## single PtSe₂ sheet on a polar monolayer Al₂Se₃ substrate of the α-In₂Se₃ structure type, 1×1/1×1 stacking, polar layer strained to match, polarization pointing toward PtSe₂ on its tetrahedral side
rev-vdW-DF2 results
remark: not checked against measurements
conduction band edge of PtSe2 relative to the vacuum below the polar layer: -6.097 eV